Computed values

When Mg3Pd4Au (space group Cmmm) is calculated with r2SCAN, the ρ is 9.20 g/cm^3, the formation energy with respect to competing phases is -17 meV per atom, the atomisation energy per atom is 3.78 eV per atom and the DOS at the Fermi level is 0.21 per eV per atom.

When orthorhombic GdScO3 is calculated with HSE06, the calculated Eg^dir is 6.18 eV and the calculated band gap with SOC is 6.16 eV.

We ran HSEsol on ordered Mg0.2Zn0.8Te (space group No. 82) and found that its calculated energy gap is 2.42 eV.

We ran r2SCAN+DMFT at 600 K with a fixed double counting, paramagnetic, with an assumed rate for phonons on Mo2Co21B6 (space group No. 225) and found that its ρ(T = 600 K) calculated within DMFT is 82 micro-ohm cm and its thermopower at 600 K from DMFT is -0.2 μV K⁻¹.

We ran a photodiode's simulation (drift-diffusion, with HSE06's gap and AMSET on r2SCAN's bands) on beta-Hf2O(PO4)2 (wavelength: 248, thickness: 2000, diameter: 80, bias: 5, gap: HSE06, bands: semilocal) (remark: for evenly absorbed light, since the calculation absorbs none) and found that its photodiode 3 dB bandwidth is 0.63 GHz and its J_sat is 217.2 A/cm².

We ran HSE06 on Mg2NCl (space group No. 166) and found that its calculated Eg^dir is 3.65 eV.

When MgTi4N5 (space group No. 71) is calculated with PBEsol, the ρ(300 K) for 8 nm × 8 nm wire is 25.3 micro-ohm cm.

We ran r2SCAN on Ba3CuZn3 (space group No. 12) and found that its modulus of rigidity (G) is 6 GPa and its elastic modulus (E) is 16 GPa.